First-principles data

At the r²SCAN+rVV10 level, the (010) surface of K3TiMn2P3S (space group Cm) shows a surface formation energy of 0.58 J/m^2.

At the r²SCAN+rVV10 level, Zn4In2AsPTe4 (space group Pmm2) shows a bulk modulus B0 of 56 GPa.

At the r²SCAN+rVV10 level, monoclinic CoScVS4 (space group C2) shows a largest site-resolved magnetic moment of 2.31 μ_B, a net magnetization of 0.09 T and an energy change from FM to the most stable non-FM ordering of -81 meV per magnetic atom.

At the r²SCAN+rVV10 level, Sr3ZrSe5 (space group C2/m) shows a formation energy of -2.07 eV/atom.

At the r²SCAN+rVV10 level, hexagonal Ti2MoAs5 (space group P-6m2) shows a computed bandgap energy of 0.00 eV.

At the r²SCAN level, hexagonal TlCu3Ti2S5 (space group P-6m2) shows a bulk modulus B0 of 59 GPa.

At the r²SCAN level, Ca5Ru2N6 (space group C2/c) shows a magnetic moment of 0.00 μ_B/atom.

According to r²SCAN+rVV10, CuSnP (space group P63mc) has a computed bandgap energy of 0.00 eV.

According to r²SCAN, trigonal Fe6CoIrPt(01-13) surface (space group P-3m1) has a surface formation energy of 2.53 J/m^2.

At the r²SCAN level, tetragonal Fe4CoAl5 (space group P4/m) shows a bulk modulus B0 of 145 GPa.

According to r²SCAN, monoclinic Ba2HfReN5 (space group P21/m) has a computed bandgap energy of 1.49 eV.

At the r²SCAN level, trigonal Y2BO3N(10-10) surface (space group P3m1) shows a surface formation energy of 1.18 J/m^2.